ωB97M-V/SMD//B3LYP-D4 predicts that the sixth transition state in the aqueous cleavage of the Si-N bond of SiF2-NH in the ring SiF2NH(SiH2NH)2 (a cluster model of silicon nitride) by acid hydrolysis with H3O⁺ (3 further explicit waters, etchant at 1 mol/L, associative path; at this point: 2 H transfers) has a Wiberg index of the scissile Si–N bond to the leaving group of 0.42, a q_IAO(central Si) of 1.88 e and an IAO atomic charge on the departing N atom of -0.94 e.